First-principles data

G0W0 with the Wannier-Mott model (from r2SCAN) predicts that K2Ge2O3 (I213, #199) (remark: with the binding by the Wannier-Mott model) has a calculated optical gap by G0W0 and the Bethe-Salpeter equation of 3.20 eV.

G0W0 with the Wannier-Mott model (from r2SCAN) predicts that Ba2BiInO6 (R-3) (remark: with the Wannier-Mott model standing in for that equation) has a calculated optical gap by G0W0 and the Bethe-Salpeter equation of 1.35 eV.

G0W0 with the Bethe-Salpeter equation (from r2SCAN) predicts that CaWO4 (I41/a) has a calculated optical gap by G0W0 and the Bethe-Salpeter equation of 5.05 eV, an energy of the lowest direct exciton by G0W0 and the Bethe-Salpeter equation of 5.05 eV and a calculated binding energy of the exciton that the optical gap counts of 1.49 eV.